1. hydrogen-passivated silicon (110) surface outside the reaction site, reaction SiCl4(g) → SiCl3* + Cl* (dissociative adsorption) at two top atoms that surface each other across a trough (bare Si and bare Si), in-plane supercell area 1.25 nm²: HSE06-D3(BJ)//r²SCAN+rVV10 (remark: not checked against measurements) adsorption energy before reaction (negative if bound) -0.47 eV, reaction energy (from the separated reactants to the product) -2.48 eV
2. α-cristobalite SiO2(101) with 4.9 single silanols per nm², etch step (*NH)(*O)2SiF + HCl(g) → (*O)2SiClF···*NH2 (HCl adding across the Si-N back bond; NH in place of one of the site's O neighbours), 1.63 nm² cell: RPBE//r²SCAN+rVV10 (remark: not checked against measurements) adsorption energy before reaction (negative if bound) -0.04 eV, reaction energy (from the separated reactants to the product) 0.63 eV, reaction energy (from the separated reactants to the product, at the best site found) 0.61 eV